According to r2SCAN, an O atom (bonded to 1 In, 1 Ga and 1 Zn; 3.63 Å from the defect) at interstitial H (charge -1; as H on metal; nearest metals Zn at 1.7 Å, Ga at 1.8 Å, Zn at 2.7 Å, Ga at 2.9 Å and Zn at 3.0 Å) in amorphous InGaZnO4 (remark: such values missed their lab check; a learned potential made the glass; usually not the lowest form at this charge; the sign means little, as η is near 1) has a NQCC C_Q for ¹⁷O of 5.41 MHz and a quadrupolar asymmetry parameter ηQ of 0.99.